First-principles data

crystal  symmetry  case  method  result
YNiC2  Amm2  on the lattice of LaNiC2  PBE  electronic DOS in a window of about ±0.2 eV centered on the Fermi energy 0.337 states/eV per atom; average Fermi velocity 3.723 10⁵ m/s
ReMoSe₄  P-6m2  P = 1 GPa  optB88-vdW  mean atomic volume 21.0 Å³/atom
ordered Hf₀.₅Zr₀.₅WMo  Imm2  -  revTPSS  electronic DOS in a window of about ±0.2 eV centered on the Fermi energy 0.481 states/eV per atom
ordered InP₀.₂As₀.₈  I-4m2  (001) biaxial strain, ε = +3%  GFN1-xTB (tight binding)  strain energy per atom 7.379 meV per atom; mean in-plane stress σ∥ (positive = tensile) 1.399 GPa